formula & symmetry & case & method & remark & result \\
\hline
Ge$_{4}$Lu$_{2}$MnNi$_{3}$ & P-4m2, #115 & - & WC & - & DOS within ~0.2 eV of E$_{F}$ 0.558 states/eV per atom; electron spin polarization in an energy window around E$_{F}$ 9.98 %; maximum local spin moment 2.381 μ_B \\
MoP$_{2}$Re & P6$_{3}$/mmc, #194 & - & PET-OMat-S (machine-learned potential) & without LO-TO splitting & top zone-centre optical mode 459 cm-1 \\
μ-Co$_{6}$Ta$_{7}$ & - & under an applied pressure of 6 GPa & r2SCAN & - & lattice parameter a 4.896 Å; unit-cell edge length c 25.85 Å; ρ 15.04 g/cm3; average distance from each atom to its closest neighbor 2.519 Å; shortest Co nearest-neighbour distance 2.391 Å; maximum distance from Co to its first-shell neighbors 2.979 Å \\
Ga$_{6}$S$_{3}$Se$_{2}$Te & P3m1, #156 & uniaxial strain ε = +1% along [1-100] & HSE06+D3 & - & calculated direct band gap 0.799 eV; energy relative to the unstrained structure 0.473 meV atom⁻¹; stress along the uniaxial loading direction (positive for tension) 0.927 GPa \\